Computed values

We ran r²SCAN on ruthenium-99 Mössbauer spectra of As2CaIrRu (I-4m2) and found that its δ(Ru) relative to metallic Ru is -0.61 mm/s, its electric quadrupole interaction parameter eQV_zz for ruthenium is 0.03 mm/s, its electric field gradient Vzz at Ru is 0.38 ×10²¹ V/m² and its EFG asymmetry (Ru) is 0.00.

When ruthenium-99 Mössbauer spectra of Ca3O7Ru2 (P2/c) is calculated with r²SCAN, the δ(Ru) relative to metallic Ru is -0.27 mm/s, the electric quadrupole interaction parameter eQV_zz for ruthenium is 0.18 mm/s, the electric field gradient Vzz at Ru is 2.32 ×10²¹ V/m² and the EFG asymmetry (Ru) is 0.61.

When ruthenium-99 Mössbauer spectra of AlBaGa2Ru (P4/mmm) is calculated with r²SCAN, the δ(Ru) relative to metallic Ru is -0.23 mm/s, the electric quadrupole interaction parameter eQV_zz for ruthenium is 0.03 mm/s, the electric field gradient Vzz at Ru is 0.41 ×10²¹ V/m² and the EFG asymmetry (Ru) is 0.00.

When the 99Ru Mössbauer spectrum of ThRu3C (Pm-3m) is calculated with r²SCAN, the δ(Ru) relative to metallic Ru is -0.37 mm/s, the electric quadrupole interaction parameter eQV_zz for ruthenium is -0.24 mm/s, the electric field gradient Vzz at Ru is -3.15 ×10²¹ V/m² and the EFG asymmetry (Ru) is 0.00.

When ruthenium-99 Mössbauer spectra of NaO4RbRu (P21/m) is calculated with r²SCAN, the δ(Ru) relative to metallic Ru is 0.47 mm/s, the electric quadrupole interaction parameter eQV_zz for ruthenium is -0.19 mm/s, the electric field gradient Vzz at Ru is -2.44 ×10²¹ V/m² and the EFG asymmetry (Ru) is 0.79.

We ran r²SCAN on ruthenium-99 Mössbauer spectra of PdPt9Ru2 (P4/mmm) and found that its δ(Ru) relative to metallic Ru is -0.41 mm/s, its electric quadrupole interaction parameter eQV_zz for ruthenium is -0.17 mm/s, its electric field gradient Vzz at Ru is -2.20 ×10²¹ V/m² and its EFG asymmetry (Ru) is 0.09.

When ruthenium-99 Mössbauer spectra of CsO6RuTe (Imma) is calculated with r²SCAN, the δ(Ru) relative to metallic Ru is 0.03 mm/s, the electric quadrupole interaction parameter eQV_zz for ruthenium is -0.63 mm/s, the electric field gradient Vzz at Ru is -8.13 ×10²¹ V/m² and the EFG asymmetry (Ru) is 0.19.

When ruthenium-99 Mössbauer spectra of Pt8RuV2 (C2/m) is calculated with r²SCAN, the δ(Ru) relative to metallic Ru is -0.45 mm/s, the electric quadrupole interaction parameter eQV_zz for ruthenium is -0.16 mm/s, the electric field gradient Vzz at Ru is -2.10 ×10²¹ V/m² and the EFG asymmetry (Ru) is 0.43.

We ran r²SCAN on the 99Ru Mössbauer spectrum of ScZrFeRu (F-43m) and found that its δ(Ru) relative to metallic Ru is 0.06 mm/s and its electric quadrupole interaction parameter eQV_zz for ruthenium is 0.00 mm/s.

We ran r²SCAN on ruthenium-99 Mössbauer spectra of O4PdRu (Cmmm) and found that its δ(Ru) relative to metallic Ru is -0.16 mm/s, its electric quadrupole interaction parameter eQV_zz for ruthenium is 0.64 mm/s, its electric field gradient Vzz at Ru is 8.27 ×10²¹ V/m² and its EFG asymmetry (Ru) is 0.41.

We ran r²SCAN on ruthenium-99 Mössbauer spectra of O6RuSbSn (P42nm) and found that its δ(Ru) relative to metallic Ru is -0.58 mm/s, its electric quadrupole interaction parameter eQV_zz for ruthenium is -1.27 mm/s, its electric field gradient Vzz at Ru is -16.5 ×10²¹ V/m² and its EFG asymmetry (Ru) is 0.41.

We ran r²SCAN on ruthenium-99 Mössbauer spectra of FeRuScSi2 (I-4m2) and found that its δ(Ru) relative to metallic Ru is -0.22 mm/s, its electric quadrupole interaction parameter eQV_zz for ruthenium is 0.17 mm/s, its electric field gradient Vzz at Ru is 2.22 ×10²¹ V/m² and its EFG asymmetry (Ru) is 0.16.

When the 99Ru Mössbauer spectrum of CeRuIn (C2/m) is calculated with r²SCAN, the δ(Ru) relative to metallic Ru is -0.47 mm/s, the electric quadrupole interaction parameter eQV_zz for ruthenium is 1.75 mm/s, the electric field gradient Vzz at Ru is 22.6 ×10²¹ V/m² and the EFG asymmetry (Ru) is 0.48.

We ran r²SCAN on ruthenium-99 Mössbauer spectra of Pt2Rh9Ru (P4/mmm) and found that its δ(Ru) relative to metallic Ru is -0.07 mm/s, its electric quadrupole interaction parameter eQV_zz for ruthenium is -0.06 mm/s, its electric field gradient Vzz at Ru is -0.78 ×10²¹ V/m² and its EFG asymmetry (Ru) is 0.00.

We ran r²SCAN on ruthenium-99 Mössbauer spectra of CaF6Ru (P312) and found that its δ(Ru) relative to metallic Ru is -0.33 mm/s, its electric quadrupole interaction parameter eQV_zz for ruthenium is 1.92 mm/s, its electric field gradient Vzz at Ru is 24.8 ×10²¹ V/m² and its EFG asymmetry (Ru) is 0.05.

We ran r²SCAN on ruthenium-99 Mössbauer spectra of B2PuRu (Pnma) and found that its δ(Ru) relative to metallic Ru is -0.18 mm/s, its electric quadrupole interaction parameter eQV_zz for ruthenium is 0.85 mm/s, its electric field gradient Vzz at Ru is 10.9 ×10²¹ V/m² and its EFG asymmetry (Ru) is 0.39.

When ruthenium-99 Mössbauer spectra of AlRu2Y2 (Immm) is calculated with r²SCAN, the δ(Ru) relative to metallic Ru is 0.08 mm/s, the electric quadrupole interaction parameter eQV_zz for ruthenium is -0.87 mm/s, the electric field gradient Vzz at Ru is -11.2 ×10²¹ V/m² and the EFG asymmetry (Ru) is 0.35.

When ruthenium-99 Mössbauer spectra of B4Ir3La2Ru2 (Fmmm) is calculated with r²SCAN, the δ(Ru) relative to metallic Ru is -0.30 mm/s, the electric quadrupole interaction parameter eQV_zz for ruthenium is 0.46 mm/s, the electric field gradient Vzz at Ru is 5.95 ×10²¹ V/m² and the EFG asymmetry (Ru) is 0.31.

When ruthenium-99 Mössbauer spectra of Ga2IrLaRu (I-4m2) is calculated with r²SCAN, the δ(Ru) relative to metallic Ru is -0.43 mm/s, the electric quadrupole interaction parameter eQV_zz for ruthenium is 0.58 mm/s, the electric field gradient Vzz at Ru is 7.55 ×10²¹ V/m² and the EFG asymmetry (Ru) is 0.00.

When ruthenium-99 Mössbauer spectra of Ga2RuSrZn (P4/mmm) is calculated with r²SCAN, the δ(Ru) relative to metallic Ru is -0.18 mm/s, the electric quadrupole interaction parameter eQV_zz for ruthenium is -0.07 mm/s, the electric field gradient Vzz at Ru is -0.89 ×10²¹ V/m² and the EFG asymmetry (Ru) is 0.00.

We ran r²SCAN on the 99Ru Mössbauer spectrum of ZrRuRhZn (Pmmm) and found that its δ(Ru) relative to metallic Ru is -0.35 mm/s, its electric quadrupole interaction parameter eQV_zz for ruthenium is -0.69 mm/s, its electric field gradient Vzz at Ru is -8.87 ×10²¹ V/m² and its EFG asymmetry (Ru) is 0.15.

We ran r²SCAN on ruthenium-99 Mössbauer spectra of Al2GaGe2RuSc3 (Amm2) and found that its δ(Ru) relative to metallic Ru is -0.21 mm/s, its electric quadrupole interaction parameter eQV_zz for ruthenium is 0.12 mm/s, its electric field gradient Vzz at Ru is 1.56 ×10²¹ V/m² and its EFG asymmetry (Ru) is 0.90.

When ruthenium-99 Mössbauer spectra of Rh4RuV4 (I4/mmm) is calculated with r²SCAN, the δ(Ru) relative to metallic Ru is 0.07 mm/s, the electric quadrupole interaction parameter eQV_zz for ruthenium is -0.47 mm/s, the electric field gradient Vzz at Ru is -6.06 ×10²¹ V/m² and the EFG asymmetry (Ru) is 0.08.

When ruthenium-99 Mössbauer spectra of Mn2RhRu (P4/mmm) is calculated with r²SCAN, the δ(Ru) relative to metallic Ru is -0.12 mm/s, the electric quadrupole interaction parameter eQV_zz for ruthenium is 0.02 mm/s, the electric field gradient Vzz at Ru is 0.24 ×10²¹ V/m² and the EFG asymmetry (Ru) is 0.00.